PBEsol predicts that AgCu2Sn (I-4m2) (in the unit cell of AgCu2Al) has a basal-plane resistivity scaling figure of merit (ρ0λ) of 9.610 10⁻¹⁶ Ω m² and a ρλ product along [001] of 9.509 10⁻¹⁶ Ω m².
PBEsol gives BaPt2Zn2 (I4/mmm) a basal-plane resistivity scaling figure of merit (ρ0λ) of 16.20 10⁻¹⁶ Ω m², a ρλ product along [001] of 16.53 10⁻¹⁶ Ω m², a polycrystalline Poisson's ratio ν (Hill average) of 0.372, an aggregate compressional wave velocity VP of 3.463 km s⁻¹, a polycrystalline transverse sound velocity of 1.561 km s⁻¹ and a θD from elastic constants of 192.0 K.